Computed values

I4/mmm Sr2ZnN2(110) on I-42d CuInS2(101) by r2SCAN+rVV10 → work of separation 1.44 J/m², shortest distance across 2.15 Å, interface dipole -2.58 eV